crystal; symmetry; case; method; remark; result
BaCa2F6; Immm, orthorhombic; -; GGA-PBEsol; doubtful; hole mass (harmonic mean over directions) 3.275 m_e
Mg6Ga3Si2Ge; C2, monoclinic; -2.4% biaxial strain in (001), no Poisson relaxation; PBEsol+D3(BJ); -; density of states within about 0.4 eV of the Fermi level 0.215 states/eV per atom
ScAgCuIn; F-43m, cubic; -; r2SCAN+SOC; -; "density of states within about 0.2 eV of the Fermi level 0.359 states/eV per atom; mean Fermi velocity 6.200 10⁵ m/s"
Ag2LiRhH6; Fm-3m, cubic; -; GGA-PBEsol; -; "highest zone-centre vibration of the computed cell 2088 cm⁻¹; Poisson's ratio (Hill average) 0.404; longitudinal speed of sound in a polycrystal 3.952 km/s; transverse speed of sound in a polycrystal 1.587 km/s; elastic Debye temperature 263.6 K"